{"formula": "amorphous form of InGaZnO4", "case": "In atom (bonded to 5 O at 2.05 to 2.20 Å), defect-free, melt-quenched sample 5", "xc": "LAK on r2SCAN geometries", "remark": "such values missed their lab check, which had only other elements; a learned potential made the glass", "¹¹⁵In quadrupole coupling C_Q (eQV_zz/h) [MHz]": -100}
{"formula": "α-cristobalite SiO2(101) surface with 4.9 single silanol groups/nm²", "case": "reaction O-AlEt2* + NH2 → O-AlEt(CH2CH2)* + NH3 (hydrogen abstraction by a radical; following O-H* + AlEt3 → O-AlEt2* + C2H6; the grafted Al is bonded to one O and one OH of the surface), simulation box cross-sectional area: 1.63 nm2", "xc": "transition-state theory on r2SCAN+rVV10", "remark": "not checked against measurements; depends by tenths of an eV on whether the radical is hydrogen-bonded; depends on whether the radical takes a hydrogen bond", "lg(r/s⁻¹) per vacant site for reaction from the gas phase at 300 °C and 1 Torr": 5.0, "lg(r/s⁻¹) per vacant site for reaction from the gas phase at 400 °C and 1 Torr": 4.6, "log10 surface reaction rate constant (s⁻¹, from the adsorbed state, 100 °C)": 9.0, "log10 surface reaction rate constant (s⁻¹, from the adsorbed state, 200 °C)": 9.4, "log10 surface reaction rate constant (s⁻¹, from the adsorbed state, 300 °C)": 9.7, "log10 surface reaction rate constant (s⁻¹, from the adsorbed state, 400 °C)": 9.9}